Calculated properties

- Cd2SSe2Zn (I-4m2), (100)-oriented surface, 10.5 Å thick layer: HSE06@PBE computed band gap 2.2 eV